DFT results

formula, case, theory, remark, calculated band gap [eV]
antipolar o-phase of Hf0.5Zr0.5O2 with space group P 2_1/b 2_1/c 2_1/a (Pbca), "clamped to the polar phase's (011) plane at +2% biaxial strain, in its own lowest orientation, one quasi-random Hf16Zr16O64 cell", PBEsol, not checked against measurements, 3.87
perovskite SrZrO3 supercell of 8 formula units with 2 Zr replaced by Nb and 1 Sr removed, "lowest arrangement found, stress-free, space group P1", DD-PBE0 on r²SCAN+rVV10 geometries, not checked against measurements, 4.95